Calculated properties

| Compound | Case | Theory | Result |
|---|---|---|---|
| protonolysis channel of the gas-phase InF3 + CH3CH(CH3)OH reaction leading to In(CH3CH(CH3)O)F2 + HF | - | ωB97X-D3(BJ) | reacting In-F bond length in reactant 1 1.92 Å; In-F Mayer BO (reacting bond, reactant 1) 0.91; atomic charge of In in the first reactant from Hirshfeld population analysis 0.99 e; reacting H-O bond distance in reactant 2 0.96 Å; Mayer bond order of the reacting H-O bond in the second reactant 0.98 |
| post-reactive complex in the gas-phase reaction of InFI2 with HI to give InI3 and HF | spin-zero state | ωB97X-D3(BJ) | In-F internuclear distance for the bond broken in going from reactants to products 2.47 Å; Mayer bond order of the reaction's scissile In–F bond 0.19; H-I internuclear distance for the bond broken in going from reactants to products 2.74 Å; Mayer bond order of the reaction's scissile H–I bond 0.07; In–I separation for the bond created by the reaction 2.64 Å; Mayer bond order for the indium–iodine bond established in the course of the reaction 0.98 |